{"formula": "Rb2LiInH6", "sg": "Fm-3m, cubic", "xc": "DFT-HSE06", "volume [Å³/atom]": 14.5}
{"formula": "ordered NiS0.5Se0.5", "sg": "P-4m2, tetragonal", "case": "using the Pt2SSe cell parameters", "xc": "HSE12s", "remark": "doubtful", "net moment [μB/atom]": 0.00}
{"formula": "CdCuZn2O4", "sg": "P2/m, monoclinic", "xc": "DFT-PBEsol", "reflectance at 589 nm [%]": 13.14, "refractive index at 589 nm": 2.032, "extinction coefficient at 589 nm": 0.406, "refractive index at 193 nm": 1.907, "extinction coefficient at 193 nm": 0.893}
{"formula": "NiRhAl4", "sg": "Cmmm, orthorhombic", "xc": "mBEEF", "remark": "doubtful: it includes the strain energy of another functional's geometry", "energy of formation [eV/atom]": -0.71}